Simulation summary

indium zinc oxide (amorphous, 1 In per 2 Zn), O atom (neighbours Zn at 1.94 Å (which has 4 O), Zn at 1.97 Å (4 O), Zn at 2.07 Å (4 O), In at 2.14 Å (6 O)), sample 2, generated by quenching, no defect introduced, smeared by 1 eV, energy axis anchored to the peak position measured for ZnO
functional: r²SCAN with half a core hole
remark: such values missed their lab check; a learned potential made the glass
O K-edge onset energy (σ = 0.25 Mb): 532.26 eV
O K-edge absorption centroid position in the 528–548 eV window: 538.60 eV
O K-edge XAS peak position (1st of 4 peaks): 534.3 eV
O K-edge NEXAFS peak energy (2nd peak out of 4): 535.5 eV
O K-edge XAS peak energy E<sub>peak</sub> (3rd of 4): 537.3 eV
4th peak energy in O K-XANES (of 4 peaks): 546.0 eV

amorphous In-Zn oxide (In:Zn = 1:3), O atom (neighbours Zn at 1.95 Å (which has 4 O), Zn at 1.97 Å (4 O), Zn at 2.01 Å (4 O), In at 2.28 Å (5 O)), defect-free, quenched sample 5, 1 eV broadening, energy scale calibrated to ZnO's measured peak
functional: LAK with a full core hole on r²SCAN geometries
remark: such values missed their lab check; a learned potential made the glass
O K-edge onset energy (σ = 0.25 Mb): 531.78 eV
O K-edge absorption centroid position in the 528–548 eV window: 538.31 eV
O K-edge XAS peak position (1st of 3 peaks): 533.9 eV
O K-edge NEXAFS peak energy (2nd peak out of 3): 536.4 eV
O K-edge XAS peak energy E<sub>peak</sub> (3rd of 3): 540.0 eV

amorphous In-Ga-Zn oxide (In:Ga:Zn = 3:1:1), O atom (neighbours Ga at 1.82 Å (which has 4 O), Zn at 1.97 Å (4 O), In at 2.11 Å (5 O)), defect-free, quenched sample 7, 1 eV broadening, energy scale calibrated to ZnO's measured peak
functional: LAK with a full core hole on r²SCAN geometries
remark: such values missed their lab check; a learned potential made the glass
O K-edge onset energy (σ = 0.25 Mb): 531.94 eV
O K-edge absorption centroid position in the 528–548 eV window: 538.33 eV
O K-edge XAS peak position (1st of 3 peaks): 534.3 eV
O K-edge NEXAFS peak energy (2nd peak out of 3): 536.0 eV
O K-edge XAS peak energy E<sub>peak</sub> (3rd of 3): 541.4 eV

gallium zinc oxide (amorphous, 1 Ga per 1 Zn), O atom (neighbours Ga at 1.83 Å (which has 4 O), Ga at 1.93 Å (4 O), Ga at 1.97 Å (4 O); 2.11 Å from the defect) at an O vacancy (charge +2; the missing O was bonded to 2 Ga and 1 Zn; nearest metals Ga at 1.8 Å, Zn at 2.5 Å, Ga at 2.6 Å, Ga at 2.7 Å and Ga at 3.4 Å), 1 eV broadening applied, energy calibrant: measured ZnO peak
functional: r²SCAN with half a core hole
remark: such values missed their lab check; a learned potential made the glass; includes a lasting rearrangement of the glass
O K-edge onset energy (σ = 0.25 Mb): 532.93 eV
O K-edge absorption centroid position in the 528–548 eV window: 539.08 eV
O K-edge XAS peak position (1st of 2 peaks): 535.2 eV
O K-edge NEXAFS peak energy (2nd peak out of 2): 537.5 eV

In<sub>2</sub>O<sub>3</sub> in the amorphous state, O atom (neighbours In at 2.08 Å (which has 4 O), In at 2.11 Å (5 O), In at 2.17 Å (6 O)), sample 7, generated by quenching, no defect introduced, smeared by 1 eV, energy axis anchored to the peak position measured for ZnO
functional: r²SCAN with half a core hole
remark: such values missed their lab check; a learned potential made the glass
O K-edge onset energy (σ = 0.25 Mb): 530.88 eV
O K-edge absorption centroid position in the 528–548 eV window: 537.92 eV
O K-edge XAS peak position (1st of 2 peaks): 533.2 eV
O K-edge NEXAFS peak energy (2nd peak out of 2): 537.7 eV

amorphous In-Ga-Zn oxide (In:Ga:Zn = 1:1:2), random O atom, defect-free
functional: r²SCAN with a full core hole
remark: such values missed their lab check; a learned potential made the glass
average O K-edge NEXAFS onset energy (3 sites each bonded to 1 Ga and 3 Zn, 0.25 Mb cross-section criterion, 1 eV broadening, aligned using the experimental ZnO peak): 532.49 eV
mean O K-edge absorption onset over the 5 sites bonded to 2 In, 1 Ga and 1 Zn (cross-section threshold 0.25 Mb, 1 eV broadening, calibrated to the measured ZnO peak): 532.22 eV
average O K-edge NEXAFS onset energy (6 sites each bonded to 2 In and 2 Zn, 0.25 Mb cross-section criterion, 1 eV broadening, aligned using the experimental ZnO peak): 531.69 eV
average O K-edge NEXAFS onset energy (3 sites each bonded to 3 In and 1 Zn, 0.25 Mb cross-section criterion, 1 eV broadening, aligned using the experimental ZnO peak): 531.54 eV
mean O K-edge absorption onset over the 7 sites bonded to 1 In, 1 Ga and 1 Zn (cross-section threshold 0.25 Mb, 1 eV broadening, calibrated to the measured ZnO peak): 531.93 eV
mean O K-edge absorption onset over the 6 sites bonded to 1 In, 1 Ga and 2 Zn (cross-section threshold 0.25 Mb, 1 eV broadening, calibrated to the measured ZnO peak): 532.26 eV

amorphous In-Ga-Zn oxide (In:Ga:Zn = 2:3:1), O atom (neighbours Ga at 1.86 Å (which has 4 O), Zn at 1.91 Å (4 O), In at 2.11 Å (5 O)), defect-free, quenched sample 7, 1 eV broadening, energy scale calibrated to ZnO's measured peak
functional: r²SCAN with a full core hole
remark: such values missed their lab check; a learned potential made the glass
O K-edge onset energy (σ = 0.25 Mb): 532.21 eV
O K-edge absorption centroid position in the 528–548 eV window: 538.68 eV
O K-edge XAS peak position (1st of 3 peaks): 534.5 eV
O K-edge NEXAFS peak energy (2nd peak out of 3): 537.0 eV
O K-edge XAS peak energy E<sub>peak</sub> (3rd of 3): 546.7 eV

amorphous mixed oxide of indium, gallium and zinc in the atomic proportions 2:1:3, O atom (neighbours Zn at 1.91 Å (which has 4 O), In at 2.06 Å (5 O), In at 2.14 Å (4 O); 3.15 Å from the defect) at an O vacancy (charge 0; the missing O was bonded to 1 In and 3 Zn; nearest metals In at 1.4 Å, Zn at 1.9 Å, Zn at 2.0 Å, Zn at 2.2 Å and Zn at 3.2 Å), 1 eV broadening applied, energy calibrant: measured ZnO peak
functional: LAK with a full core hole on r²SCAN geometries
remark: such values missed their lab check; a learned potential made the glass
O K-edge onset energy (σ = 0.25 Mb): 531.29 eV
O K-edge absorption centroid position in the 528–548 eV window: 538.19 eV
O K-edge XAS peak position (1st of 4 peaks): 533.0 eV
O K-edge NEXAFS peak energy (2nd peak out of 4): 536.9 eV
O K-edge XAS peak energy E<sub>peak</sub> (3rd of 4): 540.5 eV
4th peak energy in O K-XANES (of 4 peaks): 544.3 eV

gallium zinc oxide (amorphous, 1 Ga per 2 Zn), O atom (neighbours Zn at 1.89 Å (which has 4 O), Zn at 2.02 Å (4 O), Zn at 2.07 Å (4 O), Zn at 2.16 Å (4 O)), defect-free, quenched sample 7, rearranged to a lower-energy structure, broadened by 1 eV, energy axis aligned to the experimental ZnO peak
functional: r²SCAN with half a core hole
remark: such values missed their lab check; a learned potential made the glass
O K-edge onset energy (σ = 0.25 Mb): 531.54 eV
O K-edge absorption centroid position in the 528–548 eV window: 538.69 eV
O K-edge XAS peak position (1st of 4 peaks): 534.0 eV
O K-edge NEXAFS peak energy (2nd peak out of 4): 537.0 eV
O K-edge XAS peak energy E<sub>peak</sub> (3rd of 4): 541.4 eV
4th peak energy in O K-XANES (of 4 peaks): 545.1 eV

gallium zinc oxide (amorphous, 5 Ga per 1 Zn), O atom (neighbours Ga at 1.89 Å (which has 4 O), Ga at 1.92 Å (4 O), Ga at 1.97 Å (6 O), Zn at 2.07 Å (6 O)), sample 3, generated by quenching, no defect introduced, smeared by 1 eV, energy axis anchored to the peak position measured for ZnO
functional: LAK with a full core hole on r²SCAN geometries
remark: such values missed their lab check; a learned potential made the glass
O K-edge onset energy (σ = 0.25 Mb): 533.42 eV
O K-edge absorption centroid position in the 528–548 eV window: 539.08 eV
O K-edge XAS peak position (1st of 3 peaks): 535.5 eV
O K-edge NEXAFS peak energy (2nd peak out of 3): 538.5 eV
O K-edge XAS peak energy E<sub>peak</sub> (3rd of 3): 542.8 eV

Ga<sub>2</sub>O<sub>3</sub> in the amorphous state, O atom (of a hydroxyl; neighbours Ga at 1.87 Å (which has 4 O), Ga at 1.98 Å (5 O); H at 0.983 Å; 0.98 Å from the defect) at interstitial H (charge +1; as a hydroxyl; nearest metals Ga at 2.4 Å, Ga at 2.5 Å, Ga at 2.8 Å, Ga at 3.0 Å and Ga at 3.1 Å), 1 eV broadening applied, energy calibrant: measured ZnO peak
functional: LAK with a full core hole on r²SCAN geometries
remark: such values missed their lab check; a learned potential made the glass; includes a lasting rearrangement of the glass
O K-edge onset energy (σ = 0.25 Mb): 533.87 eV
O K-edge absorption centroid position in the 528–548 eV window: 539.85 eV
O K-edge XAS peak position (1st of 2 peaks): 538.4 eV
O K-edge NEXAFS peak energy (2nd peak out of 2): 540.6 eV

amorphous In-Ga-Zn oxide (In:Ga:Zn = 1:4:1), O atom (neighbours Ga at 1.99 Å (which has 5 O), Ga at 2.00 Å (5 O), In at 2.11 Å (5 O)), defect-free, quenched sample 8, 1 eV broadening, energy scale calibrated to ZnO's measured peak
functional: r²SCAN with half a core hole
remark: such values missed their lab check; a learned potential made the glass
O K-edge onset energy (σ = 0.25 Mb): 531.64 eV
O K-edge absorption centroid position in the 528–548 eV window: 538.83 eV
O K-edge XAS peak position (1st of 3 peaks): 534.4 eV
O K-edge NEXAFS peak energy (2nd peak out of 3): 538.4 eV
O K-edge XAS peak energy E<sub>peak</sub> (3rd of 3): 541.6 eV